First-principles data

According to LAK on r²SCAN geometries, an O atom (bonded to 2 In, 1 Ga and 1 Zn at 1.90 to 2.30 Å) in amorphous oxide with a metal composition of In:Ga:Zn = 3:1:1 (defect-free, quenched sample 5) (remark: such values missed their lab check; a learned potential made the glass; the sign means little, as η is near 1) has a ¹⁷O C_Q of -2.24 MHz.

According to PBE0-D3(BJ)/SMD//B3LYP-D4, H3O⁺-assisted cleavage of the Si–O bond by H3PO4 in water for the Si(OSiH3)(OH)2-OH cluster model of SiO2 (3 further explicit waters, etchant at 1 mol/L, its parts already together, associative path) (remark: this method missed its lab check) has an activation free energy at 25 °C (largest rise from the reactants or any earlier minimum) of 68.3 kJ/mol and a log10(k_Eyring/s⁻¹) per bond at 25 °C with 1 mol/L pre-associated etchant of 0.8.